First-principles data

formula; space group; case; theory; result
Be2Nb2O7; P-1, no. 2; temperature: 300; Boltzmann equation in r2SCAN; "mean lattice thermal conductivity in r2SCAN at 300 K 9.7 W/(m K); lattice thermal conductivity in its worst direction at 300 K by the Boltzmann equation in r2SCAN 8.66 W/(m K); ratio of the best direction's lattice thermal conductivity to the worst's at 300 K by the Boltzmann equation in r2SCAN 1.28; mean width of the phonons, as a share of their frequency, at 300 K by the Boltzmann equation in r2SCAN 2.28 %; share of the lattice thermal conductivity that is tunnelling between modes at 300 K by the Boltzmann equation in r2SCAN 4.96 %"
Pd5CuHg3; P6_3/mcm, no. 193; -; r2SCAN meta-GGA; net magnetic moment 0.00 μB/atom
ErGa6(100) surface; P4/nbm, no. 125; -; r2SCAN meta-GGA; work function 4.12 eV
Mg5Pd5Sb; R3m, no. 160; -; r2SCAN+rVV10; formation energy -0.63 eV/atom